When the (010) NiNbHfSi2 surface (space group C2/m) (3.8 Å thick) is calculated with r2SCAN, the calculated energy band gap is 0.00 eV.
When In4Ag2AsPTe4 (space group C222) is calculated with HSE06, the calculated energy band gap is 0.59 eV.
When the (100) ScAsS surface (space group P4/nmm) (7.3 Å thick) is calculated with HSE06, the calculated energy band gap is 1.15 eV.
We ran r2SCAN on a (101) film of CoIn2 (about 8 Å thick, with Ir for the outermost Co) and found that its calculated energy band gap is 0.00 eV.
When the (110) surface of Fe5PtPd3Ni (space group P4mm) (5.6 Å film) is calculated with HSE06, the calculated energy band gap is 0.00 eV.
When Si2CGe (space group Cm) is calculated with r²SCAN+rVV10, the calculated energy band gap is 0.00 eV.
When the (10-10) CoIr2Sc3 surface (space group P-3m1) (3.9 Å thick) is calculated with HISS, the calculated energy band gap is 0.00 eV.
We ran HSE06 on the (10-10) surface of BaLaTe2 (space group R-3m) (8.0 Å film) and found that its calculated energy band gap is 0.00 eV.
We ran GW (G0W0@r²SCAN) on the (001) low-cristobalite BeF2 surface (9.9 Å thick) (remark: doubtful) and found that its calculated energy band gap is 12.36 eV.
We ran PBEsol on CdHgS2 (space group R3m) (remark: doubtful: the gap is so narrow that the bands may be crossed or inverted) and found that its calculated energy band gap is 0.10 eV.
When the (100) stannite InZn2CuS4 surface (space group I-42m) (8.1 Å thick) is calculated with HSE06, the calculated energy band gap is 2.40 eV.
When the (110) CoSnGe surface (space group F-43m) (14.5 Å thick) is calculated with HSE06, the calculated energy band gap is 0.00 eV.
We ran HSE06 on the (110) surface of V3GaC (space group Cmcm) (8.5 Å film) and found that its calculated energy band gap is 0.00 eV.
When the (10-10) surface of Rb2AgCoCl6 (space group P-3m1) (5.9 Å film) is calculated with HSE06, the calculated energy band gap is 2.61 eV.
We ran HISS on the (11-20) Na6AsBi surface (space group P-6m2) (13.1 Å thick) and found that its calculated energy band gap is 0.54 eV.
We ran HSEsol on GaB2P2Sb (space group P3m1) and found that its calculated energy band gap is 0.84 eV.
When the (001) SnCdK2S4 surface (space group I-42m) (6.7 Å thick) is calculated with optB88-vdW, the calculated energy band gap is 0.60 eV. Measurements on bulk SnCdK2S4 (monoclinic) find a band gap of 2.2 eV.
When a (11-20) film of TiMoC (about 8 Å thick, with Zr for the outermost Ti) is calculated with PBEsol, the calculated energy band gap is 0.00 eV.
We ran PBEsol on the (110) ZnAg4Sc5 surface (space group P4/mmm) (9.5 Å thick) and found that its calculated energy band gap is 0.00 eV.
When Ge3Si (space group P21/m) is calculated with HSE06, the calculated energy band gap is 0.56 eV.
We ran HSE06 on the (110) surface of CdSiN2 (space group I-42d) (10.1 Å film) and found that its calculated energy band gap is 2.63 eV.
When the (100) SnCd2GeAs4 surface (space group I-42m) (5.9 Å thick) is calculated with HSE06, the calculated energy band gap is 0.87 eV.
When the (110) Ga4Co5Mg surface (space group P4/mmm) (8.1 Å thick) is calculated with HSE06, the calculated energy band gap is 0.00 eV.
When the (11-20) Al4N3P surface (space group P3m1) (8.2 Å thick) is calculated with optB88-vdW, the calculated energy band gap is 1.12 eV.